First-principles data

- K₂AgTaSe₄ (Fddd): HSEsol calculated E_gap 2.83 eV